Calculated properties

SnSi [No. 216] was studied in LAK, where its alloy formation energy referenced to the Fd-3m phases of silicon and tin equals 188.3 meV per atom.